DFT results

* GaInNSb (R3m), (11-20) surface plane, film 5.8 angstroms in thickness: PW91 E_surf 0.43 J/m²
* tetragonal CrB (I41/amd), (110) surface, 6.1 Å film: DFT (LDA) (remark: doubtful: it includes the strain energy of another functional's geometry) E_surf 3.55 J/m²
* HfSiO4 (P21/c), (001) surface plane, film 10.0 angstroms in thickness: SevenNet-l3i5 (machine-learned potential) E_surf 1.03 J/m²
* half-Heusler BiNiY (F-43m), (110) surface plane, film 13.5 angstroms in thickness: MACE-MPA-0+D3(BJ) (machine-learned potential) E_surf 1.44 J/m²
* Pt (Fm-3m), (001) surface, 3.9 Å film: PBE+SOC (remark: doubtful: it includes the strain energy of another functional's geometry) E_surf 1.79 J/m²; vs experimental value: Pt (Fm-3m): mean surface energy = 2.28 J/m² (at the melting point)
* AuRb (Pm-3m), (110) surface plane, film 11.9 angstroms in thickness: TPSS (remark: doubtful: it includes the strain energy of another functional's geometry) E_surf 0.14 J/m²
* In2BaSiGe (I4mm), (100) surface plane, film 6.9 angstroms in thickness: PET-OMat-S (machine-learned potential) E_surf 0.37 J/m²
* Mo5Nb (P2/m), (100) surface plane, film 5.5 angstroms in thickness: PET-MAD-S 1.6 (machine-learned potential) E_surf 3.16 J/m²
* TiHfC (Cmmm), (100) surface plane, film 14.1 angstroms in thickness: MACE-MPA-0 (machine-learned potential) E_surf 2.00 J/m²
* ZnBe3O4 (Amm2), (010) surface plane, film 6.8 angstroms in thickness: DFT (LDA) (remark: doubtful: it includes the strain energy of another functional's geometry) E_surf 3.44 J/m²
* TiSe (Pnma), (001) surface plane, film 9.3 angstroms in thickness: SevenNet-0 (machine-learned potential) E_surf 0.65 J/m²
* NaCl-type ThSb, (001) surface plane, film 15.7 angstroms in thickness: MACE-MPA-0 (machine-learned potential) E_surf 0.67 J/m²
* AlScO3 perovskite (Pnma), (001) surface plane, film 9.8 angstroms in thickness: DFT (PBE) (remark: doubtful: it includes the strain energy of another functional's geometry) E_surf 1.61 J/m²
* FeB-type MnB (Pnma), (001) surface plane, film 4.1 angstroms in thickness: DFT (r2SCAN) (remark: doubtful: it includes the strain energy of another functional's geometry) E_surf 3.39 J/m²
* WNbCN (P3m1), (11-20) surface plane, film 8.8 angstroms in thickness: DFT (PBE) E_surf 3.18 J/m²
* ordered Ga0.8Al0.2As (R3m), (11-20) surface plane, film 8.1 angstroms in thickness: PET-OMat-S (machine-learned potential) E_surf 0.58 J/m²
* In2CuAu3 (P4mm), (110) surface plane, film 7.5 angstroms in thickness: SevenNet-0 (machine-learned potential) E_surf 0.36 J/m²
* ordered In0.8Ga0.2As0.8Sb0.2 (R3m), (11-20) surface plane, film 6.5 angstroms in thickness: LAK (remark: doubtful: it includes the strain energy of another functional's geometry) E_surf 0.59 J/m²
* SnAuLi2 (F-43m), (110) surface plane, film 9.1 angstroms in thickness: PBE+D3 (remark: doubtful: it includes the strain energy of another functional's geometry) E_surf 1.05 J/m²
* AlGa4InN6 (Cm), (010) surface plane, film 9.8 angstroms in thickness: DFT (LDA) (remark: doubtful: it includes the strain energy of another functional's geometry) E_surf 1.99 J/m²
* In3P2Sb (P3m1), (11-20) surface plane, film 8.6 angstroms in thickness: DFT (PBE) (remark: doubtful: it includes the strain energy of another functional's geometry) E_surf 0.40 J/m²
* LaRhSi3 (I4mm), (100) surface, 4.2 Å film: DFT (r2SCAN) (remark: doubtful: it includes the strain energy of another functional's geometry) E_surf 1.26 J/m²
* wurtzite CdTe, (10-10) surface plane, film 12.1 angstroms in thickness: SevenNet-0+D3(BJ) (machine-learned potential) E_surf 0.31 J/m²
* NaMnH4 (Cmmm), (010) surface, 6.8 Å film: DFT (PBEsol) E_surf 0.12 J/m²